According to DFT (r2SCAN), Mg_Hf in baddeleyite-type hafnium oxide (net spin 1 μB at charge +1 and 0 μB at charge 0) (remark: the same atoms are lower as another defect; the host also self-traps holes; from an extrapolated curve; such barriers missed their lab check, and real ones can be far lower) has a classical capture barrier from the configuration-coordinate curves (hole capture at charge 0) of 0.12 eV and a Marcus capture barrier (hole capture at charge 0) of 0.15 eV. According to HISS, a vacancy of O next to a vacancy of Si in alpha-quartz SiO2 [P3221] (net spin 1 μB at charge +1 and 0 μB at charge 0) (remark: one charge is never the lowest (negative U); such barriers missed their lab check, and real ones can be far lower) has a classical capture barrier from the configuration-coordinate curves (hole capture at charge 0) of 0.01 eV and a Marcus capture barrier (hole capture at charge 0) of 0.01 eV.